Computed values

## InZrSeS [R3m], (11-20) surface, 5.4 Å thick film
optB86b-vdW results
density of states within about 0.2 eV of the Fermi level: 0.391 states/eV per atom

## Co₂NdB₂ [I4/mmm]
DFT (PBEsol) results
density of states within about 0.2 eV of the Fermi level: 1.641 states/eV per atom
spin polarisation near the Fermi level: 77.17 %
largest spin moment on one atom: 3.096 μB